| Crystal | Space group | Theory | Mean atomic volume [Å3/atom] |
|---|---|---|---|
| orthorhombic HfTiGe2O8 | Imm2 | SCAN | 10.4 |